Calculated properties

- CaMg14CoO16 [Pmmm]: r²SCAN+U mean Bader charge (Ca) 1.47 e, mean Bader charge (Mg) 1.74 e, mean Bader charge (Co) 1.32 e, mean Bader charge (O) -1.70 e
- Tl3Ca2SbO6 [C2/m]: HSE06 computed least direct gap 2.28 eV, computed band gap with spin-orbit coupling 1.68 eV, computed least direct gap with spin-orbit coupling 2.15 eV
- AgNi2AsO6 [R3, No. 146]: r²SCAN+U mean electron mass 8.80 m_e
- Pd5P [C2/m]: r2SCAN interband ε2 (0.5 eV) 67, interband ε2 (0.75 eV) 40, interband ε2 (1 eV) 36, interband ε2 (1.25 eV) 33, interband ε2 (1.5 eV) 25, interband ε2 (2 eV) 16
- FeCoPt3 [P2_1/m, No. 11]: r2SCAN energy of formation -0.2 eV/atom
- ScCuGa [C2/m]: r2SCAN elastic constant (C44) 52.3 GPa, elastic constant (C55) 64.3 GPa, elastic constant (C66) 71.6 GPa, elastic constant (C15) 2.9 GPa, elastic constant (C25) 15.7 GPa, elastic constant (C35) 6.6 GPa
- Sc3CoPt [P-1, No. 2]: r2SCAN states at the Fermi level per eV per atom of its element (Sc 3d) 0.64, states at the Fermi level per eV per atom of its element (Co 3d) 0.36, states at the Fermi level per eV per atom of its element (Pt 5d) 0.11
- K2HgI3Br [Ama2]: r²SCAN+rVV10 energy of formation -1.2 eV/atom
- CoAs2 [Pbca, No. 61]: r²SCAN shifted to the HSE06 gap refractive index at 589 nm (along a) 5.22, refractive index at 589 nm (along b) 5.23, refractive index at 589 nm (along c) 5.74
- Na3SmY2S6 [C2/m, No. 12]: r²SCAN shifted to the HSE06 gap refractive index at long wavelengths 2.21, electronic permittivity 4.88, refractive index at 589 nm 2.32, birefringence at long wavelengths 0.110, birefringence at 589 nm 0.136, Abbe number 15
- RhPt2Ga2 [P-3m1]: r2SCAN elastic constant (C11) 279 GPa, elastic constant (C12) 140 GPa, elastic constant (C13) 139 GPa, elastic constant (C33) 281 GPa, elastic constant (C44) 58.0 GPa, elastic constant (C14) -4.6 GPa
- Zr6PtIn [Pm-3]: r2SCAN elastic constant (C11) 208 GPa, elastic constant (C12) 71.5 GPa, elastic constant (C44) 32.5 GPa
- RbNa2BO3 [Pmmn]: r2SCAN mean Bader basin volume (Rb) 24.4 Å³, mean Bader basin volume (Na) 8.2 Å³, mean Bader basin volume (B) 1.6 Å³, mean Bader basin volume (O) 17.6 Å³
- Ba4ZnGa [P4/mmm, No. 123]: r²SCAN+rVV10 resistivity times mean free path along worst axis 107 ×10⁻¹⁶ Ω m², spin polarisation of current -8 %
- Dy3BiO7 [Cmcm, No. 63]: r2SCAN (remark: 4f levels left out) computed least direct gap 2.06 eV, computed band gap with spin-orbit coupling 1.81 eV, computed least direct gap with spin-orbit coupling 2.07 eV
- La4ZnAl3 [R-3m]: r2SCAN reflectance (450 nm) 69 %, reflectance (550 nm) 59 %, reflectance (633 nm) 57 %, reflectance (650 nm) 58 %
- Sr6Au3N [P2_1/c, No. 14]: r2SCAN mean Bader charge (Sr) 1.28 e, mean Bader charge (Au) -1.88 e, mean Bader charge (N) -2.06 e
- Ta3O8 [Pmma, No. 51]: r2SCAN net spin moment (with spin-orbit coupling) 0.99 μB per formula unit
- Cu3Rh3Se8 [R-3m, No. 166]: r2SCAN mean interband ε2 from 800 to 2500 nm 17
- Ni2SnBi [Pmmn]: r2SCAN mean Bader charge (Ni) -0.31 e, mean Bader charge (Sn) 0.43 e, mean Bader charge (Bi) 0.19 e
- CaAu8Al2 [C2/m, No. 12]: r2SCAN interband ε2 (0.5 eV) 60, interband ε2 (0.75 eV) 65, interband ε2 (1 eV) 54, interband ε2 (1.25 eV) 36, interband ε2 (1.5 eV) 28, interband ε2 (2 eV) 19
- La3Pd4In2 [C2/m, No. 12]: r2SCAN plasma frequency 3.11 eV, rms Fermi velocity 3.74 ×10⁵ m/s, resistivity times mean free path 20.8 ×10⁻¹⁶ Ω m², lowest plasma frequency 2.58 eV, highest plasma frequency 3.68 eV, resistivity times mean free path along best axis 16.8 ×10⁻¹⁶ Ω m²
- FeRhIr [P3m1, No. 156]: r2SCAN sizes of spin moments (with spin-orbit coupling, Fe) 3.13 μB, sizes of spin moments (with spin-orbit coupling, Rh) 0.52 μB
- Ti2ZnB2 [Cmmm, No. 65]: r2SCAN states at the Fermi level per eV per atom of its element (Ti 3d) 0.57, states at the Fermi level per eV per atom of its element (Zn 3d) 0.015, states at the Fermi level per eV per atom of its element (B 2p) 0.082
- RaCl4 [C2/m, No. 12]: r²SCAN+rVV10 shifted to the HSE06 gap computed onset above band gap 0.09 eV, onset of direct absorption at 10 per μm 3.93 eV, direct absorption at 589 nm 0.00 per μm, efficiency of an ideal solar cell 0.5 μm thick by direct absorption 0.1 %
- BaCeCuS3 [Cmcm]: r²SCAN+rVV10 nearest neighbours (Cu–S) 2.33 Å, nearest neighbours (Ce–S) 2.80 Å, nearest neighbours (Ba–S) 3.15 Å
- InRhCl6 [C2, No. 5]: r²SCAN+rVV10 band centre from the valence band top (filled shells, Cl 3p) -2.64 eV
- MgGaAlGe [R3m, No. 160]: r2SCAN mean Bader charge (Mg) 1.56 e, mean Bader charge (Ga) -1.13 e, mean Bader charge (Al) 1.43 e, mean Bader charge (Ge) -1.86 e
- TlPbPSe4 [Pna2_1, No. 33]: r²SCAN + SOC valence spin splitting 54 meV, conduction spin splitting 1 meV, conduction spin splitting coefficient α 0.10 eV Å
- Ca2Ni2GeSi [P4mm, No. 99]: r2SCAN plasma frequency 4.20 eV, rms Fermi velocity 4.31 ×10⁵ m/s, resistivity times mean free path 12.5 ×10⁻¹⁶ Ω m², lowest plasma frequency 2.79 eV, highest plasma frequency 4.75 eV, resistivity times mean free path along best axis 9.71 ×10⁻¹⁶ Ω m²
- Sc2ZrAl [I-4m2, No. 119]: r2SCAN states at the Fermi level 0.57 per eV per atom
- Cs5AgO2Se [P4/mmm]: r²SCAN+rVV10 distance to the next valence band 0.00 eV